Computed values

Crystal, Space group, System, Functional, Remark, Result
VTa2NbC4(11-20) surface, R3m, t_film = 7.7 Å, HSE, -, density of states within about 0.2 eV of the Fermi level 0.251 states/eV per atom
Ti5CN4, I4/mmm, "neutral N vacancy (site 2 of 2), 50-atom cell", GGA-PBEsol, -, density of states within about 0.4 eV of the Fermi level 0.377 states/eV per atom
SrTi4O8, R-3m, -, r²SCAN+rVV10, -, density of states within about 0.4 eV of the Fermi level 0.565 states/eV per atom
Mg2PtSn, P63/mmc, "(11-20) surface, 11.5 Å film", HSE, -, work function 4.17 eV
chalcopyrite AgAlS2, -, "Pd incorporated on the Al sublattice (PdAl), 1 out of 8", LDA, doubtful: it includes the strain energy of another functional's geometry, substitution energy 4.08 eV
Sn3Ge7Si6, Cm, "neutral Si-on-Ge antisite (site 1 of 7), 48-atom cell, from the pure elements", GGA-PBEsol, -, defect formation energy 0.07 eV
Y5AuTe4, I4/m, "(001) surface, 6.1 Å film", r²SCAN, -, surface energy 0.54 J/m2
CsK2HSe2O8, Cm, -, vdW-DF-cx, -, volume 16.8 Å³/atom
ordered InP0.75Sb0.25(11-20) surface, R3m, t_film = 10.7 Å, HSE, -, electron affinity 3.85 eV
Ir5Co3, Cmmm, "neutral Co vacancy (VCo) (next to 2 Co and 10 Ir), Ir-rich limit, 32-atom supercell", GGA-PBEsol, doubtful, defect formation energy 2.25 eV
Al4CO4, Cmc2_1, "Ni incorporated on the Al sublattice (NiAl) (site 2 of 3), 1 out of 24", GGA-PBEsol, -, theoretical gap between filled and empty levels 0.742 eV
NiAs-type AlAs, -, "Re incorporated on the Al sublattice (ReAl), 1 out of 36", HSE, doubtful, substitution energy 1.82 eV
HfZrSn(010) surface, Pnma, t_film = 9.6 Å, HSE, -, theoretical band gap 0.00 eV
BaLuAuTe3, Cmcm, -, r²SCAN0, -, theoretical band gap 2.08 eV
Ca2Ir3PtSi4, C222, "Al incorporated on the Si sublattice (AlSi) (site 2 of 3), 1 out of 12", HSE, -, density of states within about 0.4 eV of the Fermi level 0.353 states/eV per atom
Ba3MgAg3, P-1, -, r²SCAN+SOC, -, density of states within about 0.4 eV of the Fermi level 0.678 states/eV per atom